Calculated properties

Within HISS, RuY2Si (Amm2, no. 38) is found to have a volume of 21.7 A^3/atom.